Simulation summary

* bare Mo(110) surface relative to amorphous SiO₂ with 4.1 OH nm⁻², initial uptake of MoOCl4 after the inhibitor butylphosphonic acid (100 Pa; a full layer wherever it stays), partial pressure of the precursor: 10 Pa: transition-state theory on rev-vdW-DF2//r2SCAN+rVV10 (no better than guessing on published processes) (remark: this method missed its lab check on sticking probabilities; first steps on ideal surfaces, not a film's selectivity; one patch of a glass that a learned potential made; the limits are for a further step that takes 1 s or no time; the slab has a lower form; this approach missed its lab check on selectivity; uptake on SiO2 is rough) lower bound on the uptake rate on Mo(110) relative to that on SiO₂ at 250 °C, as log10 -31.8, log10(uptake rate on Mo(110) / uptake rate on SiO₂) at 250 °C, upper limit 7.7